Simulation summary

Crystal & Case & Functional & Remark & Result \\
\hline
amorphous indium gallium oxide with an atomic In:Ga ratio of 1:5 & O atom (bonded to 1 In and 2 Ga; to 2 Ga without the defect; 2.88 Å from the defect) at interstitial H (charge -1; as H on metal; nearest metals In at 1.8 Å, Ga at 2.5 Å, Ga at 2.7 Å, Ga at 2.9 Å and Ga at 3.0 Å) & r²SCAN & such values missed their lab check; a learned potential made the glass; usually not the lowest form at this charge; the sign means little, as η is near 1 & C_Q (e²qQ/h) of ¹⁷O -4.11 MHz; EFG tensor asymmetry 0.93 \\
amorphous gallium zinc oxide with an atomic Ga:Zn ratio of 1:5 & O atom (bonded to 2 Ga and 1 Zn; 3.05 Å from the defect) at interstitial H (charge -1; as H on metal; nearest metals Zn at 1.6 Å, Zn at 1.7 Å, Zn at 2.7 Å, Zn at 2.9 Å and Zn at 3.0 Å) & LAK on r²SCAN geometries & such values missed their lab check; a learned potential made the glass; usually not the lowest form at this charge; includes a lasting rearrangement of the glass & C_Q (e²qQ/h) of ¹⁷O 5.35 MHz \\
amorphous indium zinc oxide with an atomic In:Zn ratio of 2:1 & O atom (bonded to 1 In and 3 Zn; 3.19 Å from the defect) at an O vacancy (charge +2; the missing O was bonded to 4 In; nearest metals In at 2.3 Å, In at 2.4 Å, In at 2.5 Å, In at 2.8 Å and Zn at 3.4 Å) & LAK on r²SCAN geometries & such values missed their lab check; a learned potential made the glass & C_Q (e²qQ/h) of ¹⁷O -2.68 MHz \\
non-crystalline In–Ga–Zn oxide with [In]:[Ga]:[Zn] = 1:4:1 & O atom (bonded to 2 Ga and 1 Zn; to 3 Ga without the defect; 3.90 Å from the defect) at interstitial H (charge +1; as a hydroxyl; nearest metals Zn at 2.5 Å, Ga at 2.6 Å, In at 2.6 Å, Ga at 2.8 Å and Ga at 2.8 Å) & HSE06 on r²SCAN geometries & such values missed their lab check; a learned potential made the glass; includes a lasting rearrangement of the glass & C_Q (e²qQ/h) of ¹⁷O 5.06 MHz \\
non-crystalline In–Ga–Zn oxide with [In]:[Ga]:[Zn] = 2:1:3 & O atom (bonded to 1 In and 3 Zn; 2.57 Å from the defect) at two interstitial H from a split H2 (charge 0; as one H on metal and a hydroxyl; the metals nearest to either H are Zn at 1.7 Å, Zn at 1.8 Å, Zn at 2.2 Å, In at 2.6 Å and In at 2.8 Å) & r²SCAN & such values missed their lab check; a learned potential made the glass & C_Q (e²qQ/h) of ¹⁷O -2.12 MHz; EFG tensor asymmetry 0.83 \\
amorphous InGaZnO$_4$ quenched at 3 K/ps & O atom (bonded to 1 In and 2 Ga; 3.91 Å from the defect) at interstitial H (charge -1; as a hydroxyl; nearest metals Ga at 2.4 Å, Zn at 2.4 Å, In at 2.5 Å, In at 2.8 Å and Ga at 3.3 Å) & r²SCAN & such values missed their lab check; a learned potential made the glass; it may ionize in a larger cell; metals trap two of the electrons, and in HSE06 such forms are almost never as stable as charge +1; includes a lasting rearrangement of the glass; the sign means little, as η is near 1 & C_Q (e²qQ/h) of ¹⁷O -4.11 MHz; EFG tensor asymmetry 0.99 \\
non-crystalline In–Ga–Zn oxide with [In]:[Ga]:[Zn] = 2:3:1 & O atom (bonded to 1 Ga and 2 Zn; 3.57 Å from the defect) at an O vacancy holding one H (charge -1; as H on metal; the missing O was bonded to 2 In and 1 Ga; nearest metals In at 1.6 Å, Ga at 2.4 Å, In at 2.4 Å, Ga at 2.8 Å and Zn at 3.1 Å) & HSE06 on r²SCAN geometries & such values missed their lab check; a learned potential made the glass; metals trap two of the electrons, and in HSE06 such forms are almost never as stable as charge +1 & C_Q (e²qQ/h) of ¹⁷O 4.88 MHz \\
amorphous indium gallium oxide with an atomic In:Ga ratio of 2:1 & O atom (bonded to 1 In and 2 Ga; 2.71 Å from the defect) at interstitial H (charge -1; as a hydroxyl; nearest metals In at 2.6 Å, In at 2.6 Å, In at 2.6 Å, Ga at 2.8 Å and In at 2.9 Å) & HSE06 on r²SCAN geometries & such values missed their lab check; a learned potential made the glass; it may ionize in a larger cell; metals trap two of the electrons, and in HSE06 such forms are almost never as stable as charge +1 & C_Q (e²qQ/h) of ¹⁷O 4.75 MHz \\
amorphous gallium zinc oxide with an atomic Ga:Zn ratio of 1:1 & O atom (bonded to 2 Ga and 1 Zn at 1.84 to 1.95 Å), defect-free quenched configuration #4 & HSE06 on r²SCAN geometries & such values missed their lab check; a learned potential made the glass & C_Q (e²qQ/h) of ¹⁷O 4.82 MHz \\
amorphous indium gallium oxide with an atomic In:Ga ratio of 1:1 & O atom (neighbours In at 2.06 Å (which has 5 O), In at 2.06 Å (5 O), In at 2.11 Å (6 O); 2.77 Å from the defect) at an O vacancy (charge 0; the missing O was bonded to 3 In and 1 Ga; nearest metals Ga at 1.5 Å, In at 2.0 Å, In at 2.4 Å, In at 2.5 Å and Ga at 3.5 Å) & HSE06 on r²SCAN geometries & such values missed their lab check; a learned potential made the glass & C_Q (e²qQ/h) of ¹⁷O 6.20 MHz; EFG tensor asymmetry 0.26 \\
amorphous gallium zinc oxide with an atomic Ga:Zn ratio of 1:2 & O atom (bonded to 1 Ga and 2 Zn; 3.34 Å from the defect) at an O vacancy with one H 4.0 Å away (charge -1; as H on metal; the missing O was bonded to 1 Ga and 2 Zn; the metals nearest to the vacant site are Zn at 1.4 Å, Zn at 1.7 Å, Ga at 2.1 Å, Ga at 3.1 Å and Zn at 3.2 Å) & HSE06 on r²SCAN geometries & such values missed their lab check; a learned potential made the glass; metals trap two of the electrons, and in HSE06 such forms are almost never as stable as charge +1 & C_Q (e²qQ/h) of ¹⁷O 4.91 MHz \\
amorphous Ga2O3 & O atom (bonded to 3 Ga; 3.55 Å from the defect) at interstitial H (charge -1; as a hydroxyl; nearest metals Ga at 2.4 Å, Ga at 2.5 Å, Ga at 2.6 Å, Ga at 2.6 Å and Ga at 2.9 Å) & r²SCAN & such values missed their lab check; a learned potential made the glass; metals trap two of the electrons; includes a lasting rearrangement of the glass & C_Q (e²qQ/h) of ¹⁷O 4.74 MHz; EFG tensor asymmetry 0.26 \\
amorphous In-Ga-Zn oxide (In:Ga:Zn = 2:1:2) & O atom (bonded to 3 In and 1 Ga; 3.05 Å from the defect) at an O vacancy holding two H (charge 0; as two H on metals; the missing O was bonded to 3 In and 1 Zn; nearest metals In at 2.0 Å, Zn at 2.1 Å, In at 2.2 Å, In at 2.3 Å and Zn at 3.6 Å) & r²SCAN & such values missed their lab check; a learned potential made the glass & C_Q (e²qQ/h) of ¹⁷O -4.01 MHz; EFG tensor asymmetry 0.66 \\
amorphous indium zinc oxide with an atomic In:Zn ratio of 5:1 & O atom (bonded to 3 In and 1 Zn; to 2 In and 1 Zn without the defect; 3.94 Å from the defect) at interstitial H (charge -1; as H on metal; nearest metals In at 1.9 Å, In at 2.0 Å, In at 2.9 Å, Zn at 3.1 Å and Zn at 3.4 Å) & LAK on r²SCAN geometries & such values missed their lab check; a learned potential made the glass; usually not the lowest form at this charge & C_Q (e²qQ/h) of ¹⁷O 1.01 MHz \\
amorphous Ga-Zn oxide (Ga:Zn = 5:1) & O atom (of a hydroxyl; neighbours Ga at 1.92 Å (which has 5 O), Ga at 2.17 Å (5 O); H at 0.970 Å; 0.97 Å from the defect) at interstitial H (charge -1; as a hydroxyl; nearest metals Ga at 2.3 Å, Ga at 2.3 Å, Zn at 3.0 Å, Ga at 3.0 Å and Ga at 3.1 Å) & HSE06 on r²SCAN geometries & such values missed their lab check; a learned potential made the glass; the structure isn't a minimum in HSE06; metals trap two of the electrons & C_Q (e²qQ/h) of ¹⁷O 6.43 MHz; EFG tensor asymmetry 0.75 \\
amorphous In-Ga-Zn oxide (In:Ga:Zn = 3:1:1) & O atom (bonded to 4 In at 2.23 to 2.30 Å), defect-free, quenched sample 7 & r²SCAN & such values missed their lab check; a learned potential made the glass & C_Q (e²qQ/h) of ¹⁷O 2.55 MHz; EFG tensor asymmetry 0.56 \\
non-crystalline In–Ga–Zn oxide with [In]:[Ga]:[Zn] = 5:1:3 & O atom (bonded to 3 In and 1 Zn; 3.86 Å from the defect) at an O vacancy (charge 0; the missing O was bonded to 2 In, 1 Ga and 1 Zn; nearest metals In at 1.7 Å, In at 1.9 Å, Zn at 2.6 Å, Ga at 3.2 Å and Ga at 3.3 Å) & LAK on r²SCAN geometries & such values missed their lab check; a learned potential made the glass; the sign means little, as η is near 1 & C_Q (e²qQ/h) of ¹⁷O -3.14 MHz \\
non-crystalline In–Ga–Zn oxide with [In]:[Ga]:[Zn] = 3:2:1 & O atom (bonded to 2 In and 1 Ga; to 2 In and 2 Ga without the defect; 2.69 Å from the defect) at an O vacancy holding one H (charge -1; as H on metal; the missing O was bonded to 1 In, 1 Ga and 1 Zn; nearest metals Zn at 1.9 Å, Ga at 1.9 Å, In at 2.2 Å, Ga at 3.2 Å and In at 3.7 Å) & LAK on r²SCAN geometries & such values missed their lab check; a learned potential made the glass; metals trap two of the electrons, and in HSE06 such forms are almost never as stable as charge +1 & C_Q (e²qQ/h) of ¹⁷O -3.51 MHz \\
amorphous gallium zinc oxide with an atomic Ga:Zn ratio of 2:1 & O atom (bonded to 2 Ga and 1 Zn at 1.83 to 1.97 Å), defect-free quenched configuration #7 & HSE06 on r²SCAN geometries & such values missed their lab check; a learned potential made the glass & C_Q (e²qQ/h) of ¹⁷O 5.50 MHz \\
amorphous In2O3 & O atom (bonded to 4 In at 2.11 to 2.24 Å), defect-free, quenched sample 5 & HSE06 on r²SCAN geometries & such values missed their lab check; a learned potential made the glass & C_Q (e²qQ/h) of ¹⁷O -2.21 MHz \\
non-crystalline In–Ga–Zn oxide with [In]:[Ga]:[Zn] = 1:2:1 & O atom (bonded to 2 Ga and 1 Zn; 3.25 Å from the defect) at an O vacancy holding one H (charge -1; as H on metal; the missing O was bonded to 1 In, 1 Ga and 1 Zn; nearest metals In at 1.6 Å, Zn at 1.9 Å, Ga at 2.1 Å, Ga at 3.1 Å and Ga at 3.3 Å) & LAK on r²SCAN geometries & such values missed their lab check; a learned potential made the glass; it may ionize in a larger cell; metals trap two of the electrons, and in HSE06 such forms are almost never as stable as charge +1; includes a lasting rearrangement of the glass & C_Q (e²qQ/h) of ¹⁷O 4.84 MHz \\
amorphous In-Ga-Zn oxide (In:Ga:Zn = 4:1:1) & O atom (bonded to 4 In; to 3 In without the defect; 3.82 Å from the defect) at interstitial H (charge +1; as a hydroxyl; nearest metals Ga at 2.3 Å, Ga at 2.6 Å, In at 2.7 Å, Zn at 3.2 Å and In at 3.2 Å) & LAK on r²SCAN geometries & such values missed their lab check; a learned potential made the glass & C_Q (e²qQ/h) of ¹⁷O 2.60 MHz \\
amorphous indium gallium oxide with an atomic In:Ga ratio of 1:2 & O atom (bonded to 1 In and 2 Ga; 3.05 Å from the defect) at an O vacancy holding two H (charge 0; as two H on metals; the missing O was bonded to 2 Ga; nearest metals Ga at 1.7 Å, Ga at 1.9 Å, Ga at 2.6 Å, In at 3.4 Å and In at 3.5 Å) & HSE06 on r²SCAN geometries & such values missed their lab check; a learned potential made the glass; includes a lasting rearrangement of the glass & C_Q (e²qQ/h) of ¹⁷O 5.22 MHz \\
non-crystalline In–Ga–Zn oxide with [In]:[Ga]:[Zn] = 1:3:6 & O atom (bonded to 1 In and 3 Zn at 1.94 to 2.12 Å), defect-free quenched configuration #5 & r²SCAN & such values missed their lab check; a learned potential made the glass & C_Q (e²qQ/h) of ¹⁷O -1.81 MHz; EFG tensor asymmetry 0.23 \\
amorphous In-Ga-Zn oxide (In:Ga:Zn = 1:1:2) & O atom (bonded to 2 In and 1 Ga; 3.13 Å from the defect) at an O vacancy with one H 2.4 Å away (charge -1; as H on metal; the missing O was bonded to 1 In, 1 Ga and 2 Zn; the metals nearest to the vacant site are Zn at 1.5 Å, Zn at 1.6 Å, In at 2.0 Å, Ga at 3.0 Å and Ga at 3.6 Å) & LAK on r²SCAN geometries & such values missed their lab check; a learned potential made the glass; it may ionize in a larger cell; metals trap two of the electrons, and in HSE06 such forms are almost never as stable as charge +1; includes a lasting rearrangement of the glass & C_Q (e²qQ/h) of ¹⁷O 4.48 MHz \\
amorphous indium zinc oxide with an atomic In:Zn ratio of 1:2 & O atom (bonded to 4 Zn; 3.14 Å from the defect) at an O vacancy with one H 3.9 Å away (charge -1; as H on metal; the missing O was bonded to 1 In and 3 Zn; the metals nearest to the vacant site are In at 1.7 Å, Zn at 1.8 Å, In at 2.4 Å, In at 2.5 Å and Zn at 3.2 Å) & HSE06 on r²SCAN geometries & such values missed their lab check; a learned potential made the glass; it may ionize in a larger cell; metals trap two of the electrons, and in HSE06 such forms are almost never as stable as charge +1; includes a lasting rearrangement of the glass & C_Q (e²qQ/h) of ¹⁷O -1.61 MHz \\
amorphous indium zinc oxide with an atomic In:Zn ratio of 1:5 & O atom (bonded to 4 Zn; 3.44 Å from the defect) at interstitial H (charge +1; as a hydroxyl; nearest metals Zn at 2.2 Å, Zn at 2.4 Å, Zn at 2.4 Å, Zn at 2.7 Å and In at 2.7 Å) & LAK on r²SCAN geometries & such values missed their lab check; a learned potential made the glass; includes a lasting rearrangement of the glass & C_Q (e²qQ/h) of ¹⁷O -2.73 MHz \\
amorphous indium zinc oxide with an atomic In:Zn ratio of 1:3 & O atom (bonded to 1 In and 3 Zn; 3.37 Å from the defect) at interstitial H (charge -1; as a hydroxyl; nearest metals In at 2.6 Å, Zn at 2.7 Å, In at 2.7 Å, Zn at 2.9 Å and Zn at 2.9 Å) & LAK on r²SCAN geometries & such values missed their lab check; a learned potential made the glass; it may ionize in a larger cell; metals trap two of the electrons, and in HSE06 such forms are almost never as stable as charge +1; includes a lasting rearrangement of the glass & C_Q (e²qQ/h) of ¹⁷O 1.58 MHz \\